Compound  Space group  System  Functional  Result
ErPtIn  P-62m  (11-21) surface, ending in Pt0.5In (out of PtIn) over Er and, on the other side, ending in 0.5 Pt (out of PtIn) over 2 Pt  r2SCAN  average surface energy of the two slab faces 1.27 J/m^2; mean tensile surface stress averaged over in-plane directions 1.1 N/m
Ga12PtTb4(100) surface  Im-3m, no. 229  PtGa8 termination above Ga and, on the other side, Ga termination above Tb4Ga2  r2SCAN  average surface energy of the two slab faces 1.20 J/m^2; mean tensile surface stress averaged over in-plane directions 1.0 N/m
orthorhombic SrSnO3  Pnma  (010) surface, ending in SrO over O and, on the other side, ending in O over Sn  r2SCAN  average surface energy of the two slab faces 1.32 J/m^2; energy of occupied surface states above the valence band maximum 0.21 eV; empty surface state depth below EC 0.96 eV; mean tensile surface stress averaged over in-plane directions 2.1 N/m
Sc2Nb  C2/m  (001) surface, ending in Sc over Sc and, on the other side, ending in ScNb over ScNb  r2SCAN  average surface energy of the two slab faces 1.62 J/m^2; mean tensile surface stress averaged over in-plane directions 0.7 N/m
WC-type ZrSe(10-11) surface  P-6m2, no. 187  Se termination above Zr and, on the other side, Zr termination above Se  r2SCAN  average surface energy of the two slab faces 1.41 J/m^2; mean tensile surface stress averaged over in-plane directions 1.5 N/m
Ag2O2F3(001) surface  P-1, no. 2  O termination above O and, on the other side, F termination above Ag  r2SCAN  average surface energy of the two slab faces 0.11 J/m^2; mean tensile surface stress averaged over in-plane directions 0.1 N/m
Co5Ta3B2(001) surface  P4/mbm, no. 127  Ta3B2 termination above 5 Co and, on the other side, 5 Co termination above Ta3B2  r2SCAN  average surface energy of the two slab faces 3.48 J/m^2; mean tensile surface stress averaged over in-plane directions 4.0 N/m
YbPdSn  P-62m  (0001) surface, ending in Yb3Pd over Pd2Sn3 and, on the other side, ending in Pd2Sn3 over Yb3Pd  r2SCAN  average surface energy of the two slab faces 1.24 J/m^2; mean tensile surface stress averaged over in-plane directions 1.1 N/m
ScY3Ca3S8(01-12) surface  R-3m, no. 166  CaYScS4 termination above S and, on the other side, S termination above Ca2Y2S2  r2SCAN  average surface energy of the two slab faces 0.59 J/m^2; mean tensile surface stress averaged over in-plane directions 1.1 N/m
magnetite (Fe3O4)  -  (110) surface plane, FeO2 termination above Fe2O2 and, on the other side, Fe2O2 termination above FeO2  r2SCAN  average surface energy of the two slab faces 1.24 J/m^2; mean tensile surface stress averaged over in-plane directions -0.7 N/m
Zr5Si2Te(001) surface  I4/mcm, no. 140  Te termination above 2 Zr and, on the other side, 2 Zr termination above ZrSi2  r2SCAN  average surface energy of the two slab faces 1.32 J/m^2; mean tensile surface stress averaged over in-plane directions 1.0 N/m
GaAg2Ca5(101) surface  I4/mcm, no. 140  Ca termination above Ca and Ag and, on the other side, Ca termination above Ag  r2SCAN  average surface energy of the two slab faces 0.69 J/m^2; mean tensile surface stress averaged over in-plane directions 0.6 N/m
Y3AlC3  Pmma  (001) surface, ending in Al over Al and, on the other side, ending in 2 Y over C  r²SCAN+rVV10  average surface energy of the two slab faces 1.73 J/m^2; mean tensile surface stress averaged over in-plane directions 0.8 N/m
Al10Fe2Ce(110) surface  Cmcm, no. 63  a half-occupied layer of Al termination above Al and, on the other side, a half-occupied layer of Al termination above 3 Al  r2SCAN  average surface energy of the two slab faces 1.53 J/m^2; mean tensile surface stress averaged over in-plane directions 1.2 N/m
PtSbSe  P213  (111) surface, ending in half a plane of Se over Sb and, on the other side, ending in half a plane of Se over 3 Sb  r2SCAN  average surface energy of the two slab faces 0.76 J/m^2; mean tensile surface stress averaged over in-plane directions 1.8 N/m
pyrochlore Sn2Dy2O7(211) surface  -  a half-occupied layer of DySnO termination above O  r2SCAN  average surface energy of the two slab faces 1.97 J/m^2; mean tensile surface stress averaged over in-plane directions 0.7 N/m
TiHf2Ba3O9(10-10) surface  P-3m1, no. 164  a half-occupied layer of O termination above BaTiO and, on the other side, a half-occupied layer of O termination above BaHfO, 2 O and BaHfO  r2SCAN  average surface energy of the two slab faces 1.27 J/m^2; mean tensile surface stress averaged over in-plane directions -0.2 N/m
SnRh2MgO6(0001) surface  R3, no. 146  Rh termination above 3 O and Mg and, on the other side, Sn termination above 3 O  r2SCAN  average surface energy of the two slab faces 1.80 J/m^2; mean tensile surface stress averaged over in-plane directions 0.3 N/m
Al4GaSb5(110) surface  Imm2, no. 44  Ga termination above Sb and, on the other side, Sb termination above Al, Sb, Al, Sb, Al, Sb and Al  r²SCAN+rVV10  average surface energy of the two slab faces 0.92 J/m^2; mean tensile surface stress averaged over in-plane directions 1.4 N/m
IrNi2Cr(001) surface  I-4m2, no. 119  NiIr termination above CrNi and, on the other side, CrNi termination above NiIr  r2SCAN  average surface energy of the two slab faces 2.75 J/m^2; mean tensile surface stress averaged over in-plane directions 1.8 N/m
CrB2  P63/mmc  (0001) surface, ending in Cr over 2 B and, on the other side, ending in B over B  r2SCAN  average surface energy of the two slab faces 3.82 J/m^2; mean tensile surface stress averaged over in-plane directions -1.7 N/m
Y13La3O24(21-1) surface  C2, no. 5  2 O termination above O and, on the other side, 3 O termination above 6 O  r2SCAN  average surface energy of the two slab faces 0.97 J/m^2; energy of occupied surface states above the valence band maximum 0.53 eV; empty surface state depth below EC 0.33 eV; mean tensile surface stress averaged over in-plane directions 0.9 N/m
RhLaP(001) surface  I4_1md, no. 109  a half-occupied layer of La termination above P and, on the other side, a half-occupied layer of La termination above Rh  r2SCAN  average surface energy of the two slab faces 1.53 J/m^2; mean tensile surface stress averaged over in-plane directions -0.1 N/m
La8Ge3Se5(10-11) surface  R-3m, no. 166  a half-occupied layer of La termination above Ge2Se2 and, on the other side, a half-occupied layer of La termination above GeSe3, 4 La and Ge2Se2  r²SCAN+rVV10  average surface energy of the two slab faces 1.41 J/m^2; mean tensile surface stress averaged over in-plane directions -0.1 N/m
Ta3GeN(001) surface  Cmcm, no. 63  TaGe termination above Ta and, on the other side, Ta termination above N  r2SCAN  average surface energy of the two slab faces 2.23 J/m^2; mean tensile surface stress averaged over in-plane directions 4.6 N/m
CaCu4In  F-43m  (100) surface, ending in Ca over 2 Cu and, on the other side, ending in 2 Cu over In  r2SCAN  average surface energy of the two slab faces 1.25 J/m^2; mean tensile surface stress averaged over in-plane directions 1.7 N/m
VZnSF5(010) surface  P-1, no. 2  2 F (out of 3 F) termination above V and, on the other side, F (out of 3 F) termination above S  r2SCAN  average surface energy of the two slab faces 0.28 J/m^2; mean tensile surface stress averaged over in-plane directions 0.1 N/m
antiperovskite SnFe3C(100) surface  -  FeSn termination above Fe2C and, on the other side, Fe2C termination above FeSn  r2SCAN  average surface energy of the two slab faces 1.29 J/m^2; mean tensile surface stress averaged over in-plane directions 1.8 N/m
Sn3PdSr(112) surface  I4mm, no. 107  Pd termination above SrSn2 and, on the other side, Sn termination above SrSn2  r2SCAN  average surface energy of the two slab faces 0.60 J/m^2; mean tensile surface stress averaged over in-plane directions 0.9 N/m
NdAuIn  P-62m  (0001) surface, ending in Au2In3 over Nd3Au and, on the other side, ending in Nd3Au over Au2In3  r2SCAN  average surface energy of the two slab faces 1.22 J/m^2; mean tensile surface stress averaged over in-plane directions 0.8 N/m
Hf4ZrN5  I4/m  (110) surface, ending in HfN over HfN and HfN and, on the other side, ending in ZrN over HfN  r2SCAN  average surface energy of the two slab faces 2.30 J/m^2; mean tensile surface stress averaged over in-plane directions 2.6 N/m
FeIr3  Pm-3m  (100) surface, ending in 2 Ir over FeIr and, on the other side, ending in FeIr over 2 Ir  r2SCAN  average surface energy of the two slab faces 2.97 J/m^2; mean tensile surface stress averaged over in-plane directions 3.3 N/m